Simulation summary

## O6 Ta1 V2 (space group #136), (001) surface plane, VO2-terminated, with TaO2 beneath
DFT-r2SCAN results
outer atoms move out from slab middle (O): -0.01 Å
outer atoms move out from slab middle (V): -0.27 Å

## BaSO4 (space group Pnma), (101) surface, ending in Ba over 2 O
DFT-r2SCAN results
outer atoms move out from slab middle (Ba): -0.32 Å

## Pt1 Sr1 Zn1 (space group #62), (001) surface plane, Zn-terminated, with Pt beneath
DFT-r2SCAN results
outer atoms move out from slab middle (Zn): -0.13 Å

## CaMnGe (space group P4/nmm), (001) surface, ending in Ca over Ge
DFT-r2SCAN results
outer atoms move out from slab middle (Ca): -0.04 Å

## copper hydrogen phosphate (CuHPO4) (space group #148), (11-20) surface plane, O-terminated, with PO, O and H beneath
DFT-r2SCAN results
outer atoms move out from slab middle (O): 0.35 Å

## Cr1 La3 O6 S3 W1 (space group #176), (10-10) surface plane, terminated by a half layer of Cr, with S beneath
DFT-r2SCAN results
outer atoms move out from slab middle (Cr): -0.23 Å

## La3TiSb5 (space group P63/mcm), (0001) surface, ending in half a plane of TiSb2 over La3Sb3
r2SCAN+rVV10 results
outer atoms move out from slab middle (Ti): -0.47 Å
outer atoms move out from slab middle (Sb): -0.20 Å

## B2 Mn1 W2 (space group #127), (201) surface plane, B-terminated, with W beneath
DFT-r2SCAN results
outer atoms move out from slab middle (B): -0.07 Å

## iron(II) oxide (FeO) (space group #15), (11-1) surface plane, O-terminated, with 2 Fe beneath
r2SCAN+U results
outer atoms move out from slab middle (O): -0.18 Å

## body-centered cubic sodium, (211) surface plane, terminated by a half layer of Na, with Na beneath
DFT-r2SCAN results
outer atoms move out from slab middle (Na): -0.30 Å

## Co1 Ge1 Li2 S4 (space group #7), (010) surface plane, LiCoS2-terminated, with S beneath
DFT-r2SCAN results
outer atoms move out from slab middle (S): 0.12 Å
outer atoms move out from slab middle (Co): -0.42 Å
outer atoms move out from slab middle (Li): -0.12 Å

## Ba4 Ga1 O1 (space group #11), (001) surface plane, BaO-terminated, with Ba beneath
DFT-r2SCAN results
outer atoms move out from slab middle (Ba): 0.37 Å
outer atoms move out from slab middle (O): -0.08 Å